First-principles data

When Zr0.39Cu0.33Ti0.28 amorphous alloy is calculated with r²SCAN (remark: a learned potential made the glass; some cells are partly ordered), the harmonic vibrational heat capacity per unit mass at 500 K is 0.350 J/(g K) and the harmonic vibrational heat capacity per unit mass at 600 K is 0.352 J/(g K).